First-principles data

r2SCAN+rVV10 predicts that C4H5ErN2O7S [P21/c] has a hole density of states mass of 3.3 m_e, an effective density of valence states at 300 K of 1.5e+20 per cm³ and a distance to the next valence band of 0.02 eV.

r2SCAN+rVV10 predicts that C24H20N2O10Pb2 [P-1] has a hole density of states mass of 10 m_e, an effective density of valence states at 300 K of 7.9e+20 per cm³ and a distance to the next valence band of 0.00 eV.

r2SCAN+rVV10 predicts that C4H6CaN6O8P2 [P21/c] has a hole density of states mass of 17 m_e, an effective density of valence states at 300 K of 1.8e+21 per cm³ and a distance to the next valence band of 0.00 eV.

r2SCAN+rVV10 predicts that Bi2SeSI2 [Pm] has a hole density of states mass of 3.1 m_e, an effective density of valence states at 300 K of 1.4e+20 per cm³ and a distance to the next valence band of 0.19 eV.

r2SCAN+rVV10 gives ScInSe3 [Cmc21] a hole density of states mass of 1.3 m_e, an effective density of valence states at 300 K of 3.5e+19 per cm³ and a distance to the next valence band of 0.16 eV.

r2SCAN+rVV10 predicts that Hg5Re2O10 [P21/c] has a hole density of states mass of 2.8 m_e, an effective density of valence states at 300 K of 1.2e+20 per cm³ and a distance to the next valence band of 0.00 eV.

r2SCAN+rVV10 predicts that InBrCl4 [C2/c] has a hole density of states mass of 8.2 m_e, an effective density of valence states at 300 K of 5.9e+20 per cm³ and a distance to the next valence band of 0.00 eV.

r2SCAN+rVV10 predicts that AgHgCl4 [P21/c] has a hole density of states mass of 5.6 m_e, an effective density of valence states at 300 K of 3.3e+20 per cm³ and a distance to the next valence band of its spin of 0.10 eV.

r2SCAN+rVV10 gives AgPSe4 [C2/c] a hole density of states mass of 0.67 m_e, an effective density of valence states at 300 K of 1.4e+19 per cm³ and a distance to the next valence band of 0.78 eV.

r2SCAN+rVV10 predicts that NaB3H8 [Pmmn] has a hole density of states mass of 4.2 m_e, an effective density of valence states at 300 K of 2.2e+20 per cm³ and a distance to the next valence band of 0.00 eV.

r2SCAN+rVV10 predicts that SiSe2 [P21/c] has a hole density of states mass of 6.6 m_e, an effective density of valence states at 300 K of 4.2e+20 per cm³ and a distance to the next valence band of 0.00 eV.

r²SCAN gives HoB12H12 [C2/c] a hole density of states mass of 8.5 m_e and an effective density of valence states at 300 K of 6.2e+20 per cm³.

r2SCAN+rVV10 gives Er(NO3)3 [P21/c] a hole density of states mass of 9.3 m_e, an effective density of valence states at 300 K of 7.1e+20 per cm³ and a distance to the next valence band of 0.00 eV.

r2SCAN+rVV10 predicts that KNbOBr2Cl2 [C2] has a hole density of states mass of 4.6 m_e, an effective density of valence states at 300 K of 2.5e+20 per cm³ and a distance to the next valence band of 0.16 eV.

r2SCAN+rVV10 predicts that LiAu2F8 [C2/m] has a hole density of states mass of 8.6 m_e, an effective density of valence states at 300 K of 6.3e+20 per cm³ and a distance to the next valence band of its spin of 0.00 eV.

r2SCAN+rVV10 predicts that Ga2Te3 [P21/c] has a hole density of states mass of 1.2 m_e, an effective density of valence states at 300 K of 3.2e+19 per cm³ and a distance to the next valence band of 0.00 eV.

r2SCAN+rVV10 predicts that SrSAt [C2/m] has a hole density of states mass of 2.6 m_e, an effective density of valence states at 300 K of 1e+20 per cm³ and a distance to the next valence band of 0.19 eV.

r2SCAN+rVV10 predicts that PdO2 [Cmce] has a hole density of states mass of 10 m_e, an effective density of valence states at 300 K of 8.1e+20 per cm³ and a distance to the next valence band of 0.00 eV.

r2SCAN+rVV10 predicts that ZnMoPoO6 [P21212] has a hole density of states mass of 8.4 m_e, an effective density of valence states at 300 K of 6.1e+20 per cm³ and a distance to the next valence band of 0.00 eV.

r2SCAN+rVV10 gives P [Pm] a hole density of states mass of 1.5 m_e, an effective density of valence states at 300 K of 4.7e+19 per cm³ and a distance to the next valence band of 0.75 eV.

r2SCAN+rVV10 gives AlS [C2/m] a hole density of states mass of 3.3 m_e, an effective density of valence states at 300 K of 1.5e+20 per cm³ and a distance to the next valence band of 1.26 eV.

r2SCAN+rVV10 predicts that KNbH2Cl8 [P-1] has a hole density of states mass of 11 m_e, an effective density of valence states at 300 K of 9e+20 per cm³ and a distance to the next valence band of 0.00 eV.

r2SCAN+rVV10 gives YGaF6 [C2/m] a hole density of states mass of 6.2 m_e, an effective density of valence states at 300 K of 3.9e+20 per cm³ and a distance to the next valence band of 0.03 eV.

r2SCAN+rVV10 predicts that LiSeBr4 [P-1] has a hole density of states mass of 0.88 m_e, an effective density of valence states at 300 K of 2.1e+19 per cm³ and a distance to the next valence band of its spin of 0.97 eV.